According to r²SCAN+rVV10, ordered Cd0.75Zn0.25Te in I-42m has an rms atomic displacement of cadmium per Cartesian direction at 298 K of 0.149 angstrom, an rms atomic displacement of zinc per Cartesian direction at 298 K of 0.139 angstrom and an rms atomic displacement of tellurium per Cartesian direction at 298 K of 0.125 angstrom.